Calculated properties

* Pd/F-terminated diamond(111): r2SCAN with HSE06 band edges (remark: this method failed its lab check) Schottky barrier Φ_n 1.44 eV, Schottky barrier Φ_p 3.86 eV
* V2Ga5 on AlSb(110): r2SCAN with HSE06 band edges (remark: this method failed its lab check) Schottky barrier Φ_n 0.96 eV, Schottky barrier Φ_p 0.61 eV
* P-6m2 WC(10-10) on C2/c LiTa3O8(110): r2SCAN+rVV10 with HSE06 band edges (remark: this method failed a lab check: a barrier's change between two metals on one substrate) Schottky barrier Φ_n 0.23 eV, Schottky barrier Φ_p 4.68 eV
* Mg/InAlAs₂(110): r2SCAN with HSE06 band edges (remark: this method failed a lab check: a barrier's change between two contacts on one III–V crystal; this method failed a lab check: a barrier's change between two nitrides or other such compounds on Si or Ge) Schottky barrier Φ_n 0.27 eV, Schottky barrier Φ_p 1.09 eV
* Pd₅B₂/c-BN(001): r2SCAN with HSE06 band edges (remark: this method failed its lab check) Schottky barrier Φ_n 2.92 eV, Schottky barrier Φ_p 2.86 eV
* Tl/CdTe(110): r2SCAN with HSE06 band edges (remark: this method failed a lab check: a barrier's change between two contacts on one III–V crystal; this method failed a lab check: a barrier's change between two nitrides or other such compounds on Si or Ge) Schottky barrier Φ_n 0.30 eV, Schottky barrier Φ_p 0.95 eV
* Cr/GaP(001): r2SCAN with HSE06 band edges (remark: this method failed a lab check: a barrier's change between two contacts on one III–V crystal; this method failed a lab check: a barrier's change between two nitrides or other such compounds on Si or Ge) Schottky barrier Φ_n 1.25 eV, Schottky barrier Φ_p 0.98 eV [observed: Cr on GaP: Schottky barrier for electrons 1.18 eV (300 K, n-type, highest reported value)]
* Re/CdZnTe₂(110): r2SCAN with HSE06 band edges (remark: this method failed a lab check: a barrier's change between two contacts on one III–V crystal; this method failed a lab check: a barrier's change between two nitrides or other such compounds on Si or Ge) Schottky barrier Φ_n 0.78 eV, Schottky barrier Φ_p 0.69 eV
* Ag/Si junction, Ag(111) on Si(111), with substitutional In on the Si site at the interface, areal density 1.95 × 10¹⁴ cm⁻²: DFT (r2SCAN) (remark: another sort of site lies lower; a lone dopant may differ; an idealized interface; this method failed its lab check) electron SBH 0.59 eV, φ_B,p 0.19 eV
* Nb/diamond(001): r2SCAN with HSE06 band edges (remark: this method failed its lab check) Schottky barrier Φ_n 3.95 eV, Schottky barrier Φ_p 1.35 eV
* Eu/Ge(110): r2SCAN with HSE06 band edges Schottky barrier Φ_n 0.75 eV, Schottky barrier Φ_p -0.09 eV
* Ir(001) on Li3PO4(010) (lithiophosphate structure): r2SCAN+rVV10 with HSE06 band edges Schottky barrier Φ_n 4.17 eV
* TaGe₂/AlGaAs₂(001): r2SCAN with HSE06 band edges (remark: this method failed a lab check: a barrier's change between two contacts on one III–V crystal; this method failed a lab check: a barrier's change between two nitrides or other such compounds on Si or Ge) Schottky barrier Φ_n 1.13 eV, Schottky barrier Φ_p 0.61 eV
* Pd2Si on BP(110): r2SCAN with HSE06 band edges (remark: this method failed a lab check: a barrier's change between two contacts on one III–V crystal; this method failed a lab check: a barrier's change between two nitrides or other such compounds on Si or Ge) Schottky barrier Φ_n 1.27 eV, Schottky barrier Φ_p 0.67 eV
* C2/m TaAs2(20-1) on I-42d AgAlSe2(110): r2SCAN+rVV10 with HSE06 band edges (remark: this method failed a lab check: a barrier's change between two metals on one substrate) Schottky barrier Φ_n 0.89 eV, Schottky barrier Φ_p 1.42 eV
* Cu(001)/B₂O₃(011̄1) interface: r2SCAN+rVV10 with HSE06 band edges Schottky barrier Φ_n 2.86 eV
* Cu₃Al(100) [Pmmn]/GdAlO₃(110) [Pnma] interface: r2SCAN+rVV10 with HSE06 band edges (remark: this method failed a lab check: a barrier's change between two metals on one substrate; 4f levels left out) Schottky barrier Φ_n 2.68 eV, Schottky barrier Φ_p 4.16 eV
* Pd₂Si/BeTe(110): r2SCAN with HSE06 band edges (remark: this method failed a lab check: a barrier's change between two contacts on one III–V crystal; this method failed a lab check: a barrier's change between two nitrides or other such compounds on Si or Ge) Schottky barrier Φ_n 1.77 eV, Schottky barrier Φ_p 0.64 eV
* PdSn₃/4H-SiC(0001̄): r2SCAN with HSE06 band edges (remark: this method failed its lab check) Schottky barrier Φ_n 2.31 eV, Schottky barrier Φ_p 0.83 eV
* AuAl₂(111)–ML WSe₂ interface: r2SCAN+rVV10 with HSE06 band edges (remark: this method failed a lab check: a barrier's change between two contacts, against spectra) Schottky barrier Φ_n 0.732 eV, Schottky barrier Φ_p 1.017 eV
* Y3Si5 on Si(001), with segregated Se: r2SCAN with HSE06 band edges (remark: this method failed its lab check) Schottky barrier Φ_n 0.40 eV, Schottky barrier Φ_p 0.72 eV
* NbN(101̄0) [P6̄m2]/YAlO₃(100) [Pnma] interface: r2SCAN+rVV10 with HSE06 band edges (remark: this method failed a lab check: a barrier's change between two metals on one substrate) Schottky barrier Φ_n 4.07 eV, Schottky barrier Φ_p 3.28 eV
* Bi/AlGaN₂(0001): r2SCAN with HSE06 band edges (remark: this method failed its lab check) Schottky barrier Φ_n 1.45 eV, Schottky barrier Φ_p 2.74 eV
* WSi₂(101) [I4/mmm]/V₂O₅(001) [P2₁/m] interface: r2SCAN+rVV10 with HSE06 band edges (remark: this method failed a lab check: a barrier's change between two metals on one substrate) Schottky barrier Φ_n 0.30 eV, Schottky barrier Φ_p 2.53 eV